First-principles data

compound  space group  theory  shear modulus [GPa]  Young's modulus [GPa]
Hf3Zr2Ti2N8  C2/m  r²SCAN  177  429